DFT results

isolated system of one neutral sulfur atom and one neutral germanium atom, lowest electronic state found, relative to the separate atoms; scalar-relativistic MP2 (remark: not checked against measurements); interaction potential at an internuclear distance of 0.5 Å: 1012.6 eV; interaction potential at an internuclear distance of 0.6 Å: 559.7 eV; interaction potential at an internuclear distance of 0.7 Å: 316.3 eV; interaction potential at an internuclear distance of 0.8 Å: 190.1 eV; interaction potential at an internuclear distance of 0.9 Å: 120.0 eV; interaction potential at an internuclear distance of 1 Å: 77.56 eV
an isolated pair of neutral Ti and Nb atoms, lowest electronic state found, relative to the separate atoms; scalar-relativistic MP2 (remark: not checked against measurements); interaction potential at an internuclear distance of 0.9 Å: 176.5 eV; interaction potential at an internuclear distance of 1 Å: 105.9 eV; interaction potential at an internuclear distance of 1.1 Å: 62.65 eV; interaction potential at an internuclear distance of 1.2 Å: 35.66 eV